Computed values

Q: What does r2SCAN+rVV10 give for one O atom on free-standing monolayer 1H-WSe2 with two Se vacancies, one in each face and as close as they can be (remark: bonds of the sheet break open; only between two bound sites, not for getting free; assumes that the spin changes freely; leaving the opening costs more)?
A: The zero-point correction to the barrier to pass through the sheet from where it lands is -0.04 eV.